DFT results

low-density amorphous InGaZnO₄ (5.53 g/cm³), O atom (bonded to 1 In, 1 Ga and 1 Zn; 3.75 Å from the defect) at interstitial H (charge +1; as a hydroxyl; nearest metals Ga at 2.3 Å, Zn at 2.6 Å, Zn at 2.9 Å, Zn at 3.6 Å and Zn at 3.6 Å); DFT-r2SCAN (remark: such values missed their lab check; a learned potential made the glass; includes a lasting rearrangement of the glass); quadrupole coupling C_Q of ¹⁷O: 4.76 MHz; field-gradient asymmetry η: 0.65
As dangling bond (backed by one Al, one Ga and one In) with added F near the interface of Al2O3 on As-terminated In0.5Ga0.5As(001), 0.8 Å inside In₀.₅Ga₀.₅As from interface 2, where its bottom As-terminated (001) surface meets Al₂O₃; DFT-HSE06 (remark: one site in one model; a lower structure may be missing; the passivant doesn't stay bonded at the defect; the defect moves or rebonds away from this site; this method missed its lab check); transition level above valence band of In0.5Ga0.5As (-1/-2): 0.36 eV
calcium-doped Hf₀.₅Zr₀.₅O₂ in the polar Pca2_1 phase, Ca on 3.12% of cation sites with compensating V_O on 1.56% of O sites, (001) film with εxx = εyy = +1% in the film plane, one Zr₁₆Hf₁₅CaO₆₃ SQS supercell, homogeneous reversal, former spacer layers carrying the polarization afterwards and former polar layers acting as spacers; DFT (LDA) (remark: not checked against measurements); switching barrier: 36.9 meV per formula unit; energy of the reversed state relative to the start, with the dopants left in place: 16.0 meV per formula unit; spontaneous polarization (half the charge switched along c): 49.6 μC/cm²
wurtzite ZnO, (0001) film at -3% biaxial strain; DFT (LDA) (remark: not checked against measurements); longitudinal sound speed along c at open circuit: 7.21 km/s
calcium fluoride in Fm-3m, cleavage along the (211) plane, C1 (fluorite) structure, split between adjacent atomic planes spaced 1.11 Å, Ca and F in the top layer of each half; DFT-r2SCAN; rigid separation energy (at a rigid opening of 1.4 Å): 1.652 J/m²; rigid separation energy (at a rigid opening of 1.9 Å): 2.065 J/m²; rigid separation energy (at a rigid opening of 2.6 Å): 2.410 J/m²; rigid separation energy (at a rigid opening of 3.6 Å): 2.640 J/m²; rigid separation energy (rigidly separated, far apart): 2.822 J/m²
Mg2Ni3Si in R-3m; DFT-PBEsol (remark: not checked against measurements); squared Drude plasma energy (along a): 6.34 eV²; squared Drude plasma energy (along c): 24.5 eV²
gas-phase dissociative electron attachment e⁻ + SiF3(OtBu) → SiF2(OtBu)⁻ + F; r2SCAN-D4//ωB97X-D3(BJ) (remark: not checked against measurements); thermochemical threshold energy at 0 K: 5.15 eV
reaction 2 Al(CH3)3(g) + 1/2 [CoCl2]2(g) + H2(g) → Co(s) + 2 Al(CH3)2Cl(g) + 2 CH4(g); RPBE//rev-vdW-DF2 (remark: this method missed its lab check, putting depositions too far uphill); electronic reaction energy: -4.11 eV; reaction free energy with each gas at 1 bar (200 °C): -3.99 eV; reaction free energy with each gas at 1 bar (300 °C): -4.00 eV; reaction free energy with each gas at 1 bar (400 °C): -4.00 eV
amorphous organosilicate dielectric (SiCOH) containing one -CH3 group per silicon atom (simulated as Si₂₂C₂₂O₃₃H₆₆), one CO2 molecule, lowest-energy site in one cell, centered 2.13 Å from the nearest atom of the pristine glass, shortest contact C–H 2.56 Å; r2SCAN+rVV10 (remark: not checked against measurements; the glass is a bond-switching model); solution energy (from the free gas, negative if bound): -0.42 eV; zero-point correction to the solution energy: 0.03 eV
a free-standing (111) film of 4 cation layers cut from polar orthorhombic (Pca21) HfO2, polar axis c, bare; one-shot HSE06 on r2SCAN+rVV10 orbitals and geometries (remark: not checked against measurements; the k-mesh can miss a band edge); electron affinity (from the bulk band edge, polarization's positive face): 1.04 eV; electron affinity (from the bulk band edge, polarization's negative face): 2.80 eV
rock salt Al0.83Sc0.17N with In on 12.5% of the cation sites, stress-free, one quasi-random Al34Sc8In6N48 cell; HSE06 on r2SCAN+rVV10 geometries (remark: not checked against measurements); highest filled level relative to the wurtzite phase's (aligned at the anions): 0.83 eV; lowest empty level relative to the wurtzite phase's (aligned at the anions): 0.13 eV
N on O's site in amorphous In-Ga-Zn oxide (In:Ga:Zn = 2:3:1), at an O site originally bonded to Ga at 1.84 Å, Ga at 1.85 Å, In at 2.16 Å; HISS (remark: a learned potential made the glass; not checked against measurements, and a related check on crystals missed; one site in one model); reaction energy of filling the O vacancy (negative if favourable) (from ½N2, charge 0 when empty and -1 when filled, Fermi level at the conduction band minimum): -1.11 eV; reaction energy of filling the O vacancy (negative if favourable) (from ½N2, charge +2 when empty and -1 when filled, Fermi level at the conduction band minimum): -2.13 eV
gaseous CaMe2⁻, doublet, anion of: dimethylcalcium; ωB97X-D3(BJ); zero-point energy: 1.749 eV
HfCp2Cl2 adsorbed on Si(100)-(2×1), with one OH and one H on each dimer, and every OH on the same side of the row, coverage 0.85 per nm², intact; r2SCAN+rVV10 (remark: not checked against measurements); adsorption energy (negative if bound): -0.85 eV
C-type yttrium oxide, V_O–V_O center, charge -1, spin 1/2, about C2 symmetry, nucleus: Y with 6 O at 2.24 to 2.38 Å, 3.95 Å from the atom with the most spin, mean of 2 alike; PBEsol on HSE06 geometries (remark: hardly checked against measurements for such a metal; the orbital term is left out, and may be large; the isotropic part lacks core polarization); isotropic ⁸⁹Y hyperfine coupling a: -3.16 MHz; axial ⁸⁹Y hyperfine coupling b (A∥ = a + 2b): -1.10 MHz
tetragonal (P42/nmc) ZrO2 with La on 6.25% of the cation sites and compensating vacancies on 1.56% of the O sites, clamped to the polar phase's (001) plane at 0% biaxial strain, in its own lowest orientation, one quasi-random Zr30La2O63 cell; DFT-r2SCAN (remark: not checked against measurements); shortest edge of the pseudocubic cell: 5.099 Å; middle edge of the pseudocubic cell: 5.132 Å; longest edge of the pseudocubic cell: 5.317 Å
2H-tungsten diselenide, H_Se; DFT-HSE06 (remark: this method missed its lab check); highest stable charge: 1 e; lowest stable charge: -1 e
entrance-channel complex of the gas-phase MoCl₅ + C₆H₅OH → Mo(OC₆H₅)Cl₄ + HCl reaction, doublet; second reactant: a molecular model of a phenolic hydroxyl; surface modeled: an oxidised carbon mask, or a resist; ωB97X-D3(BJ); entropy at 298 K and 1 bar relative to the separated reactants: -174.1 J/(mol K); total Hirshfeld charge on the first reactant's atoms: -0.15 e; net spin population on the first reactant's atoms: 1.00
alpha-cristobalite SiO₂ (101) surface, single silanol coverage 4.9 /nm², reaction O-H* + SiMe3Cl → O-SiMe2Cl* + CH4 (first ligand exchange), 1.63 nm² surface cell; ωB97M-V//r2SCAN+rVV10 with a CCSD(T) cluster correction (remark: r2SCAN+rVV10 missed its lab check on barriers; a lower path may exist; other bonds change too); activation barrier (from the adsorbed state): 2.07 eV; transition-state energy (relative to the separated reactants): 1.52 eV; reverse barrier (from the adsorbed products): 3.20 eV; overall barrier (largest rise from any state to a later one, desorption included): 2.07 eV
gas-phase reaction SiCl3(CH2CH2CH3) + Si(CH3)(OSiH3)3 → SiCl2(CH3)(CH2CH2CH3) + SiCl(OSiH3)3, second reactant: a molecular model of a methyl; surface modeled: a low-k organosilicate; transition-state theory with Eckart tunneling on r2SCAN-D4//ωB97X-D3(BJ) (remark: not checked against measurements); log10 of the rate constant in cm³ molecule⁻¹ s⁻¹ (100 °C, high-pressure limit): -55.6; log10 of the rate constant in cm³ molecule⁻¹ s⁻¹ (200 °C, high-pressure limit): -47.5; log10 of the rate constant in cm³ molecule⁻¹ s⁻¹ (300 °C, high-pressure limit): -42.2; log10 of the rate constant in cm³ molecule⁻¹ s⁻¹ (400 °C, high-pressure limit): -38.4
gas-phase ion-pair formation e⁻ + Ni(CO)(N2) → Ni(N2)⁻ (as loosely held pieces) + CO⁺ + e⁻; B2GP-PLYP-D3(BJ)//ωB97X-D3(BJ) (remark: not checked against measurements; the double hybrid and the other functionals disagree); thermochemical threshold energy at 0 K: 17.10 eV
monoclinic zirconia in P2₁/c, As_O, charge 0, spin 1/2, on the O site with 3 Zr at a mean 2.09 Å, about C1 symmetry, nucleus: O with 4 Zr at 2.14 to 2.36 Å, 3.02 Å from the atom with the most spin; DFT-HSE06 (remark: this charge is never the stable one); isotropic ¹⁷O hyperfine coupling a: -14.8 MHz; axial ¹⁷O hyperfine coupling b (A∥ = a + 2b): -3.20 MHz; quadrupole coupling eQVzz/h of ¹⁷O: -0.95 MHz; field-gradient asymmetry η: 0.60; net spin on the atom (in its Voronoi cell): 0.026 electrons; net s spin on the atom (in its PAW sphere): 0.002 electrons
t-phase HfO₂ (space group P42/nmc) with 3.12 cation% Lu and 3.12 cation% Nb, fully relaxed, single Hf₃₀LuNbO₆₄ SQS; DFT-HSE06 (remark: not checked against measurements); computed band gap (counting any defect levels): 5.11 eV
decomposition of adsorbed cyclo[CH(SiI)CHCHCHCH] to adsorbed cyclo[CH(Si)CHCHCHCH] and adsorbed I on Si-terminated RhSi(011) (MnP structure type, cell axes b < a < c); RPBE//rev-vdW-DF2 (remark: not checked against measurements); reaction energy (each species adsorbed separately): 0.19 eV